| crystal | symmetry | functional | mean atoms-in-molecules (AIM) basin volume for Ba [Å3] | mean atoms-in-molecules (AIM) basin volume for Sr [Å3] | mean atoms-in-molecules (AIM) basin volume for Pt [Å3] | mean atoms-in-molecules (AIM) basin volume for Bi [Å3] |
|---|---|---|---|---|---|---|
| Ba3SrPtBi2 | Immm | r2SCAN+rVV10 | 32.7 | 21.2 | 34.1 | 70.2 |